First-principles data

At the HSE06 level, orthorhombic Fe₅Co (Amm2) shows an electronic density of states near the Fermi level (within about 0.2 eV) of 0.440 states/eV per atom, a spin polarization ratio near the Fermi energy of -55.36 % and a max. atomic spin moment m_s of 2.962 Bohr magnetons.